DFT results

Al2MgSiP4 (No. 121)
functional: the Wannier-Mott model (on r²SCAN's masses and permittivity)
remark: by the Wannier-Mott model
computed binding energy of the exciton associated with the optical gap: 0.04 eV

W3Te2Se4 (Cm)
functional: the Wannier-Mott model (on r²SCAN's masses and permittivity)
remark: by the Wannier-Mott model
computed binding energy of the exciton associated with the optical gap: 0.05 eV